First-principles data

compound & space group & case & theory & remark & result \\
\hline
InGa5S6 & - & two-dimensional (2D) nanosheet & PBEsol & doubtful & mean distance to the nearest neighbour 2.342 Å \\
In2AlNP2 & P3m1 & (11-20) surface, 7.7 Å film & r2SCAN & - & mean distance to the nearest neighbour 2.228 Å; distance between the film's outermost nuclei 6.822 Å; shortest distance between two atoms 2.080 Å \\
cubic CdF2(110) slab & - & film thickness 3.8 Å & PBEsol & - & mean distance to the nearest neighbour 2.218 Å; distance between the film's outermost nuclei 2.060 Å; shortest distance between two atoms 2.218 Å \\
TaAsP(001) slab & P2/m & film thickness 4.0 Å & PBE & - & mean distance to the nearest neighbour 2.351 Å; distance between the film's outermost nuclei 2.448 Å; shortest distance between two atoms 2.060 Å \\
W & - & (110)-oriented film, approximately 11 Å thick, with Ta on the outermost W sites & PBE & - & mean distance to the nearest neighbour 2.753 Å; height between the outermost atoms 9.061 Å; distance from a replaced site to the nearest atom of the rest of the film 2.786 Å \\
antifluorite Mg2Sn & Fm-3m & (111) surface, 7.8 Å film & PBEsol & - & mean distance to the nearest neighbour 2.859 Å; distance between the film's outermost nuclei 5.269 Å; shortest distance between two atoms 2.813 Å \\
h-GaTe & - & two-dimensional (2D) nanosheet, 4L & PBE+D3(BJ) & - & mean distance to the nearest neighbour 2.564 Å; height between the outermost atoms 30.09 Å; mean spacing of the layers 8.358 Å \\
scheelite-type ZrGeO4(001) slab & - & film thickness 10.5 Å & PBEsol & - & mean distance to the nearest neighbour 1.835 Å; distance between the film's outermost nuclei 9.691 Å; shortest distance between two atoms 1.780 Å \\
TaSTe & R3m & two-dimensional (2D) nanosheet, 3L & PBE+D3(BJ) & - & mean distance to the nearest neighbour 2.576 Å; height between the outermost atoms 16.05 Å; mean spacing of the layers 6.333 Å \\
Tl2Ti2AsPSe10 & Cm & two-dimensional (2D) nanosheet, 2L & rev-vdW-DF2 & - & mean distance to the nearest neighbour 2.444 Å; height between the outermost atoms 9.265 Å; mean spacing of the layers 5.739 Å \\
B3AlN4(11-20) slab & P3m1 & film thickness 6.7 Å & PBEsol & - & mean distance to the nearest neighbour 1.545 Å; distance between the film's outermost nuclei 6.094 Å; shortest distance between two atoms 1.411 Å \\
PdPtBr4 & - & sheet & PBEsol & - & mean distance to the nearest neighbour 2.424 Å; height between the outermost atoms 5.399 Å; lattice constant a 6.533 Å; lattice constant b 8.440 Å; mean distance from Br to its 2 nearest neighbours 2.429 Å \\
GdYSb2(11-20) slab & R-3m & film thickness 4.4 Å & PBE & - & mean distance to the nearest neighbour 2.984 Å; distance between the film's outermost nuclei 2.582 Å; shortest distance between two atoms 2.977 Å \\
VPtSi(110) slab & F-43m & film thickness 10.2 Å & PBEsol & doubtful & mean distance to the nearest neighbour 2.442 Å; distance between the film's outermost nuclei 8.222 Å; shortest distance between two atoms 2.360 Å \\
IrPd2NiGe2(001) slab & P-4m2 & film thickness 6.4 Å & PBE & - & mean distance to the nearest neighbour 2.572 Å; distance between the film's outermost nuclei 4.315 Å; shortest distance between two atoms 2.519 Å \\
BaAl2Si2(010) slab & Pnma & film thickness 8.5 Å & PBE & - & mean distance to the nearest neighbour 2.636 Å; distance between the film's outermost nuclei 6.688 Å; shortest distance between two atoms 2.429 Å \\